First-principles data

| Compound | Space group | Case | Method | Remark | D(E) averaged from about 0.2 eV below to about 0.2 eV above E_F [states/eV per atom] |
|---|---|---|---|---|---|
| HfWTi3C5 | R3m | at 4 GPa | r²SCAN | - | 0.215 |
| beta-W | - | ε_[110] = -1%, uniaxial | MS1 | doubtful | 0.345 |
| Mn₃V₂Ti₃ | Immm | - | SOGGA | - | 0.939 |
| AlGa₄N₃As₂ | Cm | lattice fixed to that of In₄AlN₃As₂ | HSE | doubtful: a control may not isolate what it is meant to, or may not be quite as described | 0.056 |